* ordered Ta2.5Nb0.5Rh [#115], W-on-Nb substitution, on 1 of 4 sublattice sites: AM05 (remark: doubtful: it includes the strain energy of another functional's geometry) substitutional energy 0.4 eV
* Ca3Ag2Ge4 [C2/m], Ga substituting for Ge (3-fold site), 1 in 12: r²SCAN substitutional energy -0.1 eV
* Ti2ZrHfN4 [#99], Pb-on-Ti substitution (site 2 of 2), on 1 of 8 sublattice sites: SevenNet-l3i5 (machine-learned potential) substitutional energy 6.8 eV
* NbTaHfC3 [#99], Ti-on-Ta substitution (site 2 of 2), on 1 of 8 sublattice sites: r2SCAN+D3(BJ)+SOC (remark: doubtful: it includes the strain energy of another functional's geometry) substitutional energy -0.8 eV
* Ni9ScMg2 [#166], Cd-on-Mg substitution, on 1 of 6 sublattice sites: r²SCAN substitutional energy 0.5 eV
* Zn2Si2P3As [#5], Sb-on-As substitution, on 1 of 4 sublattice sites: HSE (remark: doubtful: it includes the strain energy of another functional's geometry) substitutional energy 0.9 eV
* TaGe2 [#153], Sb-on-Ge substitution, on 1 of 18 sublattice sites: HSE substitutional energy 0.9 eV
* BiAuCs2 [#63], P-on-Bi substitution, on 1 of 8 sublattice sites: r²SCAN substitutional energy 0.0 eV
* AlGa3As2Sb2 [#6], Pb-on-Ga substitution (site 3 of 3), on 1 of 12 sublattice sites: SCAN+rVV10 (remark: doubtful: it includes the strain energy of another functional's geometry) substitutional energy 1.4 eV
* Hf3ZrN2 [C2/m], O substituting for N (next to 4 Hf and 2 Zr), 1 in 12: SevenNet-0 (machine-learned potential) substitutional energy -0.8 eV
* W2MoO8 [#38], vanadium-on-W substitution (7-fold site), on 1 of 6 sublattice sites: r2SCAN+D3(BJ) substitutional energy -0.7 eV
* Co3Ir3WNb [#38], Ru-on-Ir substitution (site 1 of 2), on 1 of 12 sublattice sites: GGA-PBEsol substitutional energy 0.4 eV
* SnFrTe3 [#2], In-on-Sn substitution, on 1 of 6 sublattice sites: optPBE-vdW (remark: doubtful: it includes the strain energy of another functional's geometry) substitutional energy 0.1 eV
* ordered Hg0.4Zn0.6Se [#8], Ga-on-Zn substitution (site 1 of 3), on 1 of 9 sublattice sites: r2SCAN+rVV10 (remark: doubtful) substitutional energy 1.1 eV
* Ag3K2RbSb2 [#166], Cd-on-Ag substitution, on 1 of 12 sublattice sites: GGA-PBEsol (remark: doubtful) substitutional energy 0.4 eV
* In3Ga2P2Sb3 [C2], Si substituting for Ga, 1 in 6: PET-OMat-S+D3(BJ) (machine-learned potential) substitutional energy 0.8 eV
* SnCa2O4 [#55], Pb-on-Ca substitution, on 1 of 8 sublattice sites: HSE substitutional energy 4.9 eV
* NiPtRuV [#47], Ti-on-vanadium substitution, on 1 of 8 sublattice sites: GGA-PBEsol substitutional energy -1.1 eV
* AuAgIn [P3m1], Pb substituting for In (site 4 of 4), 1 in 16: HSE (remark: doubtful: it includes the strain energy of another functional's geometry) substitutional energy 0.6 eV
* IrCa6Sr2 [#225], Pd-on-Ir substitution, on 1 of 4 sublattice sites: r2SCAN+SOC (remark: doubtful: it includes the strain energy of another functional's geometry) substitutional energy -0.3 eV
* Ni2TiSi3 [#139], Cu-on-Ni substitution (5-fold site), on 1 of 16 sublattice sites: GGA-PBEsol (remark: doubtful: it relaxed to a cell whose proportions differ from the given one's by over 8%) substitutional energy 1.5 eV
* GeSiCSn [#26], P-on-Si substitution, on 1 of 8 sublattice sites: GGA-PBEsol substitutional energy 0.7 eV
* beta-GaS, Sb-on-Ga substitution, on 1 of 16 sublattice sites: rVV10 substitutional energy 2.5 eV
* TlOCl, S-on-Cl substitution in a sheet, on 1 of 8 sublattice sites: HSE substitutional energy 2.3 eV